Simulation summary

Compound	Space group	Theory	Volume [Å³/atom]
HfVSi	P4/nmm	r²SCAN	15.8
CdTa2O6	Pnma	r²SCAN	12.3
In2TiO5	Pnma	r2SCANh	11.8
LaPSe4	I41/acd	HSE	28.9
BaBi3O4SeI	C2/m	r²SCAN	23.3
Na2PO3	C2/m	r2SCAN+rVV10	12.8
YPd2Sb	Fm-3m	r²SCAN	19.4
LiSrO	P4/nmm	GGA-PBEsol	17.8
CsTlGe2Te4	P21/c	r2SCAN+rVV10	37.9
HgAuGaTe2I2	P21	r2SCAN+rVV10	35.1
Ca2InGa2Si3O12F	P21/m	r²SCAN	11.6
PbIn8O8	Fm-3m	GGA-PBEsol	17.8